Computed values

## ZrSi2-type hafnium disilicide(001) surface, 7.3 Å film
r²SCAN results
electron work function: 4.34 eV
measured: HfSi2 (Cmcm): work function = 4.51 eV (298 K)

## Ti2NbCN2(10-10) surface (space group P-3m1, trigonal), 5.3 Å film
GGA-PBEsol results
DOS within ~0.2 eV of EF: 0.793 states/eV per atom

## BaCu2As2(100) surface (space group I4/mmm, tetragonal), 8.4 Å film
r2SCAN+D3(BJ) results
surface energy per unit area: 0.88 J/m²

## MgZnO2(11-20) surface (space group P3m1, trigonal), 8.2 Å film
GGA-PBE results
CBM depth below vacuum: 3.71 eV

## FeCoNi2(110) surface (space group Pmmm, orthorhombic), 4.0 Å film
PW91 results
magnetization M: 1.50 Bohr magnetons per atom

## Bi2Sb2SeS3Te2, sheet
WC results
remark: doubtful
E_vac − E_VBM: 5.67 eV

## TiTaCN(11-20) surface (space group R3m, rhombohedral), 6.1 Å film
BLYP results
remark: doubtful: it includes the strain energy of another functional's geometry
surface energy per unit area: 2.56 J/m²

## In2GaSb3(100) surface (space group I-4m2, tetragonal), 4.6 Å film
GGA-PBE results
CBM depth below vacuum: 4.01 eV